| crystal | space group | method | result |
|---|---|---|---|
| Al3Cu2IrY3 | P-62m, #189 | DFT (r2SCAN) | DOS at E_F with SOC 0.88 per eV per atom; spin-orbit-corrected cohesive energy E_coh 4.76 eV atom⁻¹ |
| Bi10Ca2O17 | P1, #1 | r2SCAN+rVV10 | formation energy from the elements -1.6 eV atom⁻¹ |
| Sc2Se3 | R-3m | r2SCAN+rVV10 shifted to the HSE06 gap | ordinary index n_o at 589 nm (E ⊥ c) 3.11; c-axis refractive index at 589 nm 2.78 |
| BaSrCuGeSi2 | Fmmm | DFT (r2SCAN) | EFG V_zz (Ba) 6.08 ×10²¹ V/m²; asymmetry parameter η of the Ba EFG tensor 0.64; abs(C_Q) for Ba 34.7 MHz; highest nuclear quadrupole resonance frequency of barium 18.5 MHz; EFG V_zz (Sr) -1.48 ×10²¹ V/m²; asymmetry parameter η of the Sr EFG tensor 0.19 |
| Cr2ZnC | P63/mmc | DFT (r2SCAN) | ratio of absorption cross-section to particle volume for a small sphere suspended in water at wavelengths of 400 to 700 nm 13 μm²/μm³; ratio of absorption cross-section to particle volume for a small sphere suspended in water at wavelengths of 700 to 1350 nm 4.4 μm²/μm³ |
| CaRhGe2 | Immm | DFT (r2SCAN) | D(E_F) 0.50 per eV per atom |
| C12H10Cl2N2O6 | P-1, #2 | r2SCAN+rVV10 | shear modulus G 9.8 GPa; modulus of elasticity in tension 25.7 GPa; Poisson coefficient 0.31; density 1.90 g cm⁻³; K 18.6 GPa; Ranganathan–Ostoja-Starzewski anisotropy index 9.6 |
| Ni3HfP2 | C2/m, #12 | DFT (r2SCAN) | 5d-projected local density of states at the Fermi level per eV per hafnium atom 0.63; 3d-projected local density of states at the Fermi level per eV per nickel atom 0.50; 3p-projected local density of states at the Fermi level per eV per phosphorus atom 0.20 |
| CaFe2SnO6 | R3 | r2SCAN+U shifted to the HSE06 gap | zero-frequency electronic refractive index 2.12; ε_∞ 4.48; refractive index n (λ = 589 nm) 2.20; long-wavelength birefringence 0.057; optical anisotropy Δn (589 nm) 0.063; Abbe number V_d 17 |
| Ru4MnTa3 | Pmmm, #47 | DFT (r2SCAN) | average volume per atom 15 Å3/atom |
| NpHAt2 | R3m, #160 | hybrid DFT (HSE06) | calculated electronic band gap 2.8 eV |
| TlPTeO5 | P-1, #2 | DFT (r2SCAN) | m_e* (DOS) 1.7 m_e; N_C (300 K) 5.6e+19 cm^-3; energy separation between the two lowest conduction bands 0.30 eV; effective mass (holes) 3.3 m_e; valence band DOS mass 5.2 m_e; N_V (300 K) 3e+20 cm^-3 |
| Pt3Pd2Ni | C2/c, #15 | DFT (r2SCAN) | average volume per atom 15 Å3/atom |
| Pd9Ba3SbP2 | P-3m1, #164 | DFT (r2SCAN) | 5d-projected local density of states at the Fermi level per eV per barium atom 0.34; 4d-projected local density of states at the Fermi level per eV per palladium atom 0.43; 5s-projected local density of states at the Fermi level per eV per antimony atom 0.017; 5p-projected local density of states at the Fermi level per eV per antimony atom 0.60; 3p-projected local density of states at the Fermi level per eV per phosphorus atom 0.72 |
| Ir5La8Ba | C2/m, #12 | DFT (r2SCAN) | resistivity–mean free path product along the worst axis 46.2 ×10⁻¹⁶ Ω m²; current spin polarization -8 % |
| AlGa2Mg6 | C2/m, #12 | DFT (r2SCAN) | Re(ε) at 633 nm -34; absorptive part ε_2 of the complex permittivity for 633 nm light 21 |
| Bi3Ba6P | P2_1/c, #14 | r2SCAN+rVV10 | bulk elastic modulus 25 GPa |
| CaAg2SnS4 | I222 | DFT (r2SCAN) | m_h* (∥ c) 0.28 m_e; effective hole mass parallel to a 0.49 m_e; b-axis hole mass m_h,b 1.4 m_e |
| SnSc3N | Cmmm, #65 | DFT (r2SCAN) | nearest-neighbour Sc–N distance 2.18 Å; nearest-neighbour Sc–Sn distance 3.10 Å |
| BiErGeO5 | Pbca, #61 | DFT (r2SCAN) | 5d-projected electron count per Er site in the occupied bands 1.1; erbium 5d band centre (filled states only, valence band top at zero) -2.75 eV; 6s-projected electron count per Bi site in the occupied bands 1.7; bismuth 6s band centre (filled states only, valence band top at zero) -7.73 eV; 6p-projected electron count per Bi site in the occupied bands 1.4; bismuth 6p band centre (filled states only, valence band top at zero) -3.17 eV |
| MnK2P2S7 | P-1, #2 | r2SCAN+rVV10 | nearest-neighbour P–S distance 1.98 Å; nearest-neighbour Mn–S distance 2.34 Å; nearest-neighbour K–S distance 3.16 Å |
| AlNi2Sc2 | Immm, #71 | DFT (r2SCAN) | C44 17.7 GPa; C55 46.1 GPa; C66 73.4 GPa |
| AuK2CsO2 | Pnma, #62 | DFT (r2SCAN) | C11 45.3 GPa; C12 19.4 GPa; C13 31.5 GPa; C22 45.3 GPa; C23 16.5 GPa; C33 38.6 GPa |
| Co2TiMg | P4/mmm, #123 | DFT (r2SCAN) | CIELAB lightness L* 79; colour parameter a* -1; CIE 1976 b* coordinate 4; CIELAB chroma C* 4 |